{"compound": "W₄Ti₄C₅", "space_group": "R3m", "system": "carbon-site phosphorus (site 2 of 3), sublattice concentration 1/10", "method": "LDA", "density of states within about 0.4 eV of the Fermi energy [states/eV per atom]": 0.472}
{"compound": "SrAs", "space_group": "P6̄m2", "system": "(112̄0) slab, 9.6 Å thin film", "method": "r²SCAN", "γ_surf [J/m^2]": 0.8}
{"compound": "hexagonal GaYO₃", "space_group": "P6₃cm", "system": "gallium-site tantalum, sublattice concentration 1/6", "method": "r²SCAN", "ΔE_sub [eV]": -0.6}
{"compound": "Nb4Ir3Rh", "space_group": "Pmmm", "system": "neutral B interstitial, 32-atom cell, from the pure elements", "method": "PET-OMAD-S (machine-learned potential)", "energy of formation [eV]": 0.1}
{"compound": "Zn₂AuCu₅Ba₈", "space_group": "Fmm2", "method": "AM05", "density of states within about 0.4 eV of the Fermi energy [states/eV per atom]": 0.691}
{"compound": "HfZr2TiS6O2", "space_group": "C2", "method": "rMS-RPBEl", "mh* (harmonic average over directions) [m_0]": 0.904}
{"compound": "Co8Al3B", "space_group": "P422", "method": "PBEsol", "density of states within about 0.4 eV of the Fermi energy [states/eV per atom]": 1.142, "near-EF spin polarization [%]": -56.70, "max. atomic spin moment ms [μB]": 1.082, "ΔH_mix relative to Co₂B (I4/mcm) and Co₂Al (I4/mcm) [meV/atom]": 40.45}
{"compound": "RuIr", "space_group": "P-3m1", "system": "(10-10) surface, 9.4 Å film", "method": "optB88-vdW", "density of states within about 0.2 eV of the Fermi energy [states/eV per atom]": 1.367}
{"compound": "lithium gallium selenide (LiGaSe₂)", "space_group": "P4̄m2", "method": "HSE12", "theoretical energy band gap [eV]": 2.7, "experiment": "LiGaSe2 (Pna21): band gap 3.34 eV (single crystal, 298 K)"}
{"compound": "palladium(II) selenide (PdSe)", "space_group": "P4₂/mmc", "system": "(101) slab, 9.5 Å thin film", "method": "HSE06", "ionization potential [eV]": 5.7}
{"compound": "MgCa₂Ba", "space_group": "P4mm", "method": "PET-OMat-S (machine-learned potential)", "bulk modulus [GPa]": 15}
{"compound": "Ta₂Be₁₇", "space_group": "R3̄m", "system": "neutral beryllium on the tantalum site, calculated in a cell of 38 atoms", "method": "HSE06", "density of states within about 0.4 eV of the Fermi energy [states/eV per atom]": 0.124}
{"compound": "alpha-copper indium diselenide", "system": "copper-site nickel, with 25% nickel", "method": "BLYP", "total spin magnetic moment of the cell [μB]": 1.042, "max. atomic spin moment ms [μB]": 0.708}
{"compound": "L12 Rh₃Ta", "system": "tantalum-site antimony, sublattice concentration 1/8", "method": "r²SCAN", "ΔE_sub [eV]": 1.5}
{"compound": "Au7Cd2Ag", "space_group": "Cm", "method": "r²SCAN", "remark": "doubtful: the k-mesh, or the interpolation on it, may be too coarse", "unit-cell parameter a [Å]": 15.08, "cell parameter along the b axis [Å]": 4.100, "unit-cell edge length c [Å]": 5.893, "interaxial angle β in the conventional cell [°]": 100.0}
{"compound": "TiCuNiAl", "space_group": "F-43m", "method": "PBEsol", "remark": "doubtful", "ΔH_mix relative to TiCu₂Al (Fm3̄m) and TiNi₂Al (Fm3̄m) [meV/atom]": -12.28}
{"compound": "In3Se2", "space_group": "R-3m", "system": "(10-11) surface, 10.5 Å film", "method": "HSE12", "remark": "doubtful: it includes the strain energy of another functional's geometry", "γ_surf [J/m^2]": 0.4}
{"compound": "InIrO₄", "space_group": "I4₁md", "system": "(110) slab, 7.0 Å thin film", "method": "optB88-vdW", "theoretical energy band gap [eV]": 0.0}
{"compound": "CrFrSe₂", "space_group": "R3̄m", "system": "(112̄0) slab, 5.8 Å thin film", "method": "optB86b-vdW+U", "magnetization M [μB per atom]": 0.8}
{"compound": "RhSrO₆I", "space_group": "P312", "method": "HISS+SOC", "theoretical energy band gap [eV]": 4.6}
{"compound": "Te₂O₃F₂", "space_group": "P1̄", "system": "oxygen-site selenium (site 3 of 3), sublattice concentration 1/12", "method": "r2SCAN+D4", "ΔE_sub [eV]": 3.1}
{"compound": "IrTiGe", "space_group": "P6̄m2", "system": "germanium-site gallium, sublattice concentration 1/12", "method": "r²SCAN", "density of states within about 0.4 eV of the Fermi energy [states/eV per atom]": 0.609}
{"compound": "NbTi₂CN₂", "space_group": "I4mm", "system": "(100) slab, 9.1 Å thin film", "method": "PBEsol", "E_vac − EF [eV]": 3.4}
{"compound": "PbGeI₄", "space_group": "C2/m", "system": "isolated sheet, 2 ML", "method": "r2SCAN+rVV10", "energy of cleavage [J/m^2]": 0.2}